Calculated properties

GeS (space group P21/m), Pb substituting for Ge, 12.5% Pb
functional: r²SCAN+rVV10
a-axis lattice constant: 4.286 Å
unit-cell parameter b: 3.725 Å
c lattice constant: 5.703 Å
⟨dNN⟩ (dopant site, 3-fold coordination): 2.839 Å
per-atom volume change ΔV/V0: 3.461 %

Ru₂TaNbC₃ (space group No. 2)
functional: DFT (PBEsol)
average volume per atom: 11.6 Å³/atom